DFT results

DFT-PBEsol run on BaCuNiGa (space group R3m) finished: E_form = -0.21 eV atom⁻¹
DFT (LDA) run on MoNiAl2 (space group Fm-3m) finished: E_form = -0.22 eV atom⁻¹